Simulation summary

crystal & symmetry & system & functional & remark & substitutional energy [eV] \\
\hline
Ge4SiC & I-4m2 & Al substituting for Ge (next to 2 C and 2 Ge), 1 in 20 & PET-OMAD-S (machine-learned potential) & - & -0.59 \\
cubic Pd$_{5}$Cu$_{5}$B$_{2}$ & F$\bar{4}$3m, cubic & Ga incorporated on the B sublattice, 1 in every 4 substituted & DFT (LDA) & doubtful: it includes the strain energy of another functional's geometry & 0.15 \\
tetragonal LiCd$_{2}$AlSe$_{4}$ & I$\bar{4}$, tetragonal & Zn incorporated on the Al sublattice, 1 in every 5 substituted & PET-OMat-S (machine-learned potential) & - & 1.21 \\
Au & Im-3m & As substituting for Au, 1 in 32 & DFT (LDA) & doubtful: it includes the strain energy of another functional's geometry & 0.70 \\
monoclinic AgPbAsS$_{3}$ & P2$_{1}$/c, monoclinic & Cl incorporated on the S sublattice (3-fold site), 1 in every 12 substituted & DFT (PBEsol) & - & -0.10 \\
orthorhombic Sr$_{2}$CuO$_{3}$ & Immm, orthorhombic & H incorporated on the O sublattice (next to 1 Cu), 1 in every 15 substituted & MACE-MPA-0 (machine-learned potential) & - & 3.18 \\
rhombohedral YAu$_{4}$Zn$_{3}$ & R$\bar{3}$m, rhombohedral & Sc incorporated on the Y sublattice, 1 in every 4 substituted & r2SCAN+SOC & doubtful: it includes the strain energy of another functional's geometry & 0.64 \\
tetragonal La$_{5}$Cu$_{2}$Bi & I4/mcm, tetragonal & Sn incorporated on the Bi sublattice, 1 in every 4 substituted & DFT (PBEsol) & - & 0.21 \\
AuAl7 & Fm-3m & Zn substituting for Al (next to 12 Al), 1 in 56 & SevenNet-0 (machine-learned potential) & - & 0.05 \\
tetragonal HfPd$_{9}$Sn$_{2}$ & P4/mmm, tetragonal & Zn incorporated on the Sn sublattice, 1 in every 4 substituted & MACE-MPA-0 (machine-learned potential) & - & 0.63 \\
rhombohedral MgPd$_{3}$In$_{3}$ & R$\bar{3}$m, rhombohedral & Pb incorporated on the In sublattice, 1 in every 12 substituted & DFT (LDA) & doubtful: it includes the strain energy of another functional's geometry & 0.78 \\
tetragonal ScZr$_{3}$Sn$_{2}$ & P$\bar{4}$m2, tetragonal & Sb incorporated on the Sn sublattice, 1 in every 8 substituted & BEEF-vdW & doubtful: it includes the strain energy of another functional's geometry & -0.55 \\
tetragonal YbAu$_{2}$ & I4/mmm, tetragonal & Hf incorporated on the Yb sublattice, 1 in every 9 substituted & DFT (PBEsol) & - & 0.27 \\
Sc2AsSb & R-3m & Te substituting for Sb, 1 in 7 & DFT (PBEsol) & - & -0.86 \\
4H-SnS2 & P63mc & Te substituting for S (site 2 of 2), 1 in 16 & MS1 & doubtful: it includes the strain energy of another functional's geometry & 0.78 \\
tetragonal Ba$_{2}$AuSb & P4/mmm, tetragonal & Ca incorporated on the Ba sublattice, 1 in every 16 substituted & DFT (r2SCAN) & - & 0.42 \\